| Compound | Case | Method | Remark | Result |
|---|---|---|---|---|
| c-boron nitride | As_N, q = +2 | HSE06 (partly with r2SCAN force constants) + T-matrix | not checked against measurements; the defect's scattering is probably a little low; a weak resonance can come from the cell's size; rough, as its electronic state depends on the k-points; the force constants are rough | phonon-scattering resonance frequency f_res 6.3 THz |
| periclase (magnesium oxide) | N_O, charge 0, spin 1/2, about D3d symmetry, nucleus: O with 6 Mg at 2.08 to 2.11 Å, 3.01 Å from the atom with the most spin, mean of 6 alike | r2SCAN on HSE06 geometries | - | quadrupolar coupling constant χ of oxygen-17 0.39 MHz; spin density integrated over the atom's Voronoi cell -0.002 electrons |
| gas-phase dissociation ZrCl3(NHMe)⁺ → ZrCl3⁺ + NHMe | - | ωB97M-V//ωB97X-D3(BJ) | not checked against measurements | D(0 K) 2.88 eV |
| dissociative electron capture by gaseous SiHF2Cl to give SiF2Cl + H⁻ | - | B2GP-PLYP-D3(BJ)//ωB97X-D3(BJ) | not checked against measurements | thermodynamic threshold (T = 0 K) 3.54 eV |